Calculated properties

formula; system; theory; remark; effective Hubbard correlation energy U of the defect at charge -1 [eV]
Si vacancy near the interface of SiO2 on the polar faces of 4H-SiC (model 3); d = 0.6 Å into 4H-SiC at interface 1 (Si face (0001) facing SiO2), bonds to 3 C + 1 O; TASK; "one site in one model; the defect moves or rebonds away from this site; includes a wider rearrangement of the stack; the same calculation in HSE06 missed its lab check"; -0.40